VZrPbNaO₆ (R3m, rhombohedral) was studied in r²SCAN, where its density ρ equals 6.11 g/cm³, its E_hull (compound itself excluded from the hull) equals 131 meV per atom and its atomisation energy per atom equals 5.66 eV/atom.
Within r²SCAN, alpha-Ta2C (P-3m1) is found to have a computed bandgap of 0.00 eV. As measured, Ta2C (P-3m1) has a band gap of 0 eV (a metal, no gap).